| compound | space group | case | functional | remark | result |
|---|---|---|---|---|---|
| NaF | - | F migration by the vacancy mechanism, rock-salt, charge +1 | r2SCAN | - | E_mig for a single NN jump of 3.25 Å 0.85 eV |
| SrLaO2(O2) | Cm | (100) surface, top layer O, then O, O and Sr, from the bulk band edges | r2SCAN | - | electron affinity (EA) 5.2 eV |
| cubic SrNbO3 | - | dilute Pd impurity | r2SCAN | it replaces Sr | solution energy at the solubility limit 3.84 eV; misfit volume ΔV -4.8 Å³ per solute atom; binding energy E_b of the most strongly bound adjacent solute–vacancy pair 0.02 eV |
| InGa2Te3 | C2/m | I_Te defect, 4i site at (0.47, 0, 0.68) | DD-RSH-CAM | - | (+/-) level relative to the valence band maximum 1.28 eV; (+/-) level's depth below the conduction band minimum 0.52 eV |
| Ba2GaNbO6 | Fm-3m | Si_Ga defect | r²SCAN with HSE06 band edges | further charges may be stable | number of unpaired electrons (q = +1) 0.00; number of unpaired electrons (q = 0) 1 |
| kutnahorite (CaMn(CO3)2) | - | (10-14) surface, top layer O, then O and CaMnC2O2 | r²SCAN+U | - | specific surface energy 0.5 J/m2 |
| ScZr3N | Pm-3m | (110) surface, top layer a half-occupied layer of ScZrN, then 2 Zr | r2SCAN | - | direction-averaged surface stress (tensile positive) 0.5 N/m |
| YGG | Ia-3d | N_O defect | r²SCAN with HSE06 band edges | further charges may be stable | E_ZPL (electron capture, initial charge 0) 2.80 eV; E_rel (e⁻ capture at q = 0) 1.07 eV; average phonon energy ⟨ħω⟩ for electron trapping at a defect of charge 0 55 meV; lower bound on the Huang–Rhys factor S for electron capture in charge state 0 19.6; configuration-coordinate crossing-point barrier for electron capture by the 0 charge state 0.70 eV; E_em (radiative e⁻ capture, initial charge 0) 1.73 eV |